C15 HfFe2 [Fd-3m] / HSE06 / magnetization M: 1.33 μ_B/atom [observed: saturation moment per atom = 0.973 μB (MgCu2 type)]
LiNbRuGe [F4̄3m, no. 216] / LDA / formation enthalpy: -0.47 eV/atom
Ta6WMo5 [Immm] / r2SCAN / B_0: 243 GPa
Mg2Al2FeS6 [C2/m] / PET-OMat-S (machine-learned potential) / lowest optical-branch frequency at the BZ center (negative for an imaginary mode): 62.07 cm-1
NbWSe₅ [P2₁/m, no. 11], +2.4% equibiaxial strain in (100), other strain components zero / LDA / mean density of states in a window of roughly ±0.4 eV centred on E_F: 0.220 states/eV per atom
W4Mo3 [I4/mmm] / r2SCAN / lattice parameter a: 3.165 Å / cell parameter along the c axis: 22.15 Å / mass density: 15.32 g/cm3 / nearest-neighbor distance averaged over all atoms: 2.739 Å / d_min(W–first shell): 2.739 Å / largest W–ligand distance in the first coordination shell: 2.744 Å
H₄GeNI₃ [R3, no. 146] / rev-vdW-DF2 (remark: doubtful: it relaxed to a cell whose proportions differ from the given one's by over 8%) / C13: 7.41 GPa / C33: 9.43 GPa / C44: 6.33 GPa / median of the optical transition energies: 3.141 eV / VRH Poisson's ratio: 0.279
Cu₄Lu₄Se₇S [Imm2, no. 44] / HSE06 / theoretical lowest direct band-gap energy E_dir: 2.438 eV
Cs3Cl2Br [P-6m2], +1.6% uniaxial strain along [0001] / PBEsol / lattice parameter a: 4.761 Å / cell parameter along the c axis: 13.06 Å / mass density: 3.558 g/cm3 / nearest-neighbor distance averaged over all atoms: 3.488 Å / d_min(Br–first shell): 3.575 Å / largest Br–ligand distance in the first coordination shell: 3.575 Å
WS2 [P-6m2] / GFN1-xTB (tight binding) (remark: doubtful: it relaxed to a cell whose proportions differ from the given one's by over 8%) / theoretical lowest direct band-gap energy E_dir: 2.160 eV [observed: WS2 (phase not stated): smallest direct gap = 1.93 eV (single crystal, 5 K, exciton transition at K point, optical absorption)]
L10 titanium aluminide / PET-OMAD-S (machine-learned potential) / polycrystalline shear modulus in the Voigt-Reuss-Hill approximation: 62.61 GPa / Hill-averaged Young's modulus: 157.2 GPa / C11: 171.3 GPa / C12: 59.09 GPa / C13: 83.78 GPa / C33: 167.8 GPa [observed: TiAl (γ, P4/mmm): shear modulus = 75.7 GPa (298 K), Young's modulus = 170 GPa (298 K, approximate)]
Ni₇GeAs₂ [I4/mmm, no. 139] / SCAN / mean density of states in a window of roughly ±0.2 eV centred on E_F: 0.407 states/eV per atom
Co₃Ge [P6₃/mmc, no. 194] / PET-OMat-S (machine-learned potential) / formation enthalpy: -0.06 eV/atom
La2Cr2CSi2 [I4/mmm], at 4 GPa / r2SCAN / ΔV/V: -7.092 %
Sc₂CoAlGe [C2/m, no. 12] / HSE06 / mean density of states in a window of roughly ±0.2 eV centred on E_F: 0.426 states/eV per atom
Ba₃HfTiMnO₉ [P3m1, no. 156] / PBEsol / magnetization M: 0.20 μ_B/atom
Ti5Ta [Amm2] / r2SCAN / mass density: 6.643 g/cm3 / nearest-neighbor distance averaged over all atoms: 2.863 Å / lattice parameter a: 4.688 Å / b lattice parameter: 3.004 Å / cell parameter along the c axis: 14.92 Å / ⟨d⟩ from the Ta site to its 14 NNs: 3.061 Å
Co2Sn3 [P63/mmc] / v2-sregTM / mean density of states in a window of roughly ±0.2 eV centred on E_F: 0.714 states/eV per atom
B5PAs3Sb [R3m], -1% biaxial strain in the (0001) plane / r2SCAN / lattice parameter a: 3.387 Å / cell parameter along the c axis: 42.04 Å / mass density: 5.149 g/cm3 / nearest-neighbor distance averaged over all atoms: 2.046 Å / d_min(P–first shell): 1.952 Å / largest P–ligand distance in the first coordination shell: 2.051 Å
MgZrNi [P-62m] / LDA / mean density of states in a window of roughly ±0.2 eV centred on E_F: 0.806 states/eV per atom
SrCoF₄ [Cmcm, no. 63] / r2SCAN / mean atomic volume: 14.0 Å3/atom
TaNbCo2Si4 [P-4m2], on the lattice of TaNbCo2Al4 / HSE06 / theoretical energy band gap: 0.00 eV
Fe₃CoMn₂ [C2/m, no. 12] / SevenNet-0 (machine-learned potential) / polycrystalline shear modulus in the Voigt-Reuss-Hill approximation: 74.73 GPa / Hill-averaged Young's modulus: 198.4 GPa / VRH Poisson's ratio: 0.328 / longitudinal wave velocity of the polycrystalline aggregate: 5.778 km s⁻¹ / transverse elastic wave velocity in the polycrystal: 2.926 km s⁻¹ / Debye temperature from elastic wave velocities: 443.6 K
LiLuH₄ [I4₁/a, no. 88] / PET-MAD-S 1.6 (machine-learned potential) / formation enthalpy: -0.54 eV/atom